Dy6TmS8 (100) in Fm-3m, No. 225
functional: DFT (r2SCAN)
remark: on the DyS side of (100), next to Dy
dissociation barrier of adsorbed NH3 (r2SCAN): 1.47 eV
r2SCAN activation energy for NH3 dissociation from the gas phase: 0.60 eV
r2SCAN dissociative adsorption energy of NH3 (adjacent fragments): -0.98 eV
TS energy for NH3 bond scission calculated with the r2SCAN meta-GGA: 0.602 eV